{"formula": "triclinic Rb₄B₉S₉", "sg": "P1̄", "xc": "DFT-r2SCAN", "ε_s": 6.9}
{"formula": "monoclinic HgAg₂GeS₄", "sg": "Pc", "xc": "DFT-r2SCAN", "ε_s": 12.8}
{"formula": "trigonal AlGaTeS", "sg": "P3m1", "xc": "r2SCAN and r2SCAN+rVV10", "ε_s": 8.9}
{"formula": "clinohedrite (CaZnSiO₄·H₂O)", "xc": "DFT-r2SCAN", "ε_s": 7.4}